{"formula": "Ir3InAl2", "sg": "P4/mmm", "case": "neutral N at an interstitial site, 24-atom simulation cell, with respect to the elemental phases", "xc": "r2SCAN", "ΔEf [eV]": 2.95}
{"formula": "CoPt4Cu5", "sg": "P-1", "case": "(100) surface plane, d_slab = 8.5 Å", "xc": "r2SCAN", "surface energy σ [J m-2]": 1.98}
{"formula": "LaTiGe", "sg": "P4/nmm", "case": "(100) surface plane, d_slab = 10.3 Å", "xc": "PBEsol+DMFT", "largest lasting magnetic moment of any d shell in the paramagnetic regime [Bohr magnetons]": 0.478, "largest instantaneous d-shell magnetic moment [Bohr magnetons]": 1.680, "quasiparticle mass renormalization": 1.203}
{"formula": "Mg4PdZn2", "sg": "R-3m", "xc": "r2SCAN", "average DOS within approximately ±0.4 eV of the Fermi level [states/eV per atom]": 0.310}
{"formula": "Ti3TaAl8", "sg": "Amm2", "case": "substitutional Nb impurity at the Ti site (site 1 of 3), 1 in every 9 substituted", "xc": "N12", "substitution energy E_sub [eV]": 0.24}
{"formula": "Ti3Ta2NbRu6", "sg": "I4mm", "case": "neutral Ru-on-Ti antisite defect (site 3 of 3), 24 atoms per supercell", "xc": "r²SCAN+SOC", "average DOS within approximately ±0.4 eV of the Fermi level [states/eV per atom]": 0.585}
{"formula": "TaW2", "sg": "I4/mmm", "case": "neutral N at an interstitial site, W-rich limit, 27-atom supercell", "xc": "rev-vdW-DF2", "remark": "doubtful: it includes the strain energy of another functional's geometry", "ΔEf [eV]": -1.39}
{"formula": "cubic perovskite TlMnCl3", "case": "substitutional In impurity at the Mn site, 1 in every 6 substituted", "xc": "N12", "total magnetization of the cell [Bohr magnetons]": 3.999, "largest on-site spin moment [Bohr magnetons]": 4.290}
{"formula": "CdSn7O8", "sg": "Amm2", "case": "neutral Sn vacancy (site 5 of 5), 32-atom cell, from the pure elements", "xc": "HSE06+D3(BJ)", "remark": "doubtful: it includes the strain energy of another functional's geometry", "ΔEf [eV]": 4.16}
{"formula": "V2AgGa", "sg": "P21/m", "xc": "r²SCAN+D3(BJ)", "atomic volume [Å^3/atom]": 14.4}
{"formula": "GaAlNAs", "sg": "P2221", "case": "(110) surface plane, d_slab = 10.7 Å", "xc": "r2SCAN", "surface energy σ [J m-2]": 0.38}
{"formula": "LiIO3", "sg": "P63", "case": "(10-10) surface, 14.0 Å film", "xc": "PBEsol", "valence band maximum below the vacuum level [eV]": 6.51}
{"formula": "Mn7As4", "sg": "P-6m2", "xc": "PBEsol", "atomic volume [Å^3/atom]": 13.2}
{"formula": "Au4In", "sg": "C2/m", "case": "neutral Au-on-In antisite, 30-atom cell, Au-rich", "xc": "HSE06", "remark": "doubtful: it includes the strain energy of another functional's geometry", "ΔEf [eV]": 0.05}
{"formula": "MgRhZn", "sg": "I4mm", "case": "substitutional Li impurity at the Mg site, 1 in every 9 substituted", "xc": "r2SCAN", "average DOS within approximately ±0.4 eV of the Fermi level [states/eV per atom]": 0.267}
{"formula": "HoVO4", "sg": "I41/a", "xc": "HSE12s", "largest on-site spin moment [Bohr magnetons]": 3.952}
{"formula": "Au4InPbSb2", "sg": "Fmmm", "xc": "r2SCAN", "atomic volume [Å^3/atom]": 23.7}
{"formula": "NaY2AgSe4", "sg": "P2/m", "case": "substitutional Mg impurity at the Ag site, 1 in every 4 substituted", "xc": "LDA", "theoretical largest energy gap near the Fermi level [eV]": 1.337, "theoretical HOMO-LUMO energy gap ΔEHL [eV]": 0.000}
{"formula": "Ti6CN3", "sg": "P21/m", "xc": "r2SCAN", "average DOS within approximately ±0.4 eV of the Fermi level [states/eV per atom]": 0.439}
{"formula": "Ti2Cu3Al3", "sg": "Pmmm", "xc": "r2SCAN", "cell parameter a [Å]": 3.838, "b-axis lattice constant [Å]": 3.910, "c [Å]": 7.521}
{"formula": "BaIrRh2In4", "sg": "R-3m", "xc": "HSE06", "theoretical bandgap [eV]": 0.00}
{"formula": "ZrTiSe4", "sg": "P2/m", "case": "Ga substituting for Ti, 1 in 4", "xc": "MACE-MPA-0 (machine-learned potential)", "remark": "doubtful: it includes the strain energy of another functional's geometry", "substitution energy E_sub [eV]": 2.99}
{"formula": "Ti2Ru5Al3", "sg": "P-1", "xc": "HSE06", "average DOS within approximately ±0.4 eV of the Fermi level [states/eV per atom]": 0.376}
{"formula": "MgZn5Ge3O12", "sg": "P1", "xc": "r2SCAN", "formation enthalpy [eV per atom]": -1.87}